DFT results

As on Ga's site near the interface of Al2O3 on As-terminated In0.5Ga0.5As(001), 2.2 Å into the In0.5Ga0.5As from interface 2, the lower As-terminated (001) face of In0.5Ga0.5As against Al2O3, at a site bonded to 4 As
functional: HSE
remark: one site in one model; this method missed its lab check
energy of the +1/0 transition level relative to the valence-band edge of In0.5Ga0.5As: 0.29 eV
energy from the +1/0 defect transition level up to the In0.5Ga0.5As CBM: 0.23 eV
+1/0 CTL referenced to the VBM of amorphous Al2O3: 3.87 eV
Ec − E(+1/0), amorphous Al2O3: 1.57 eV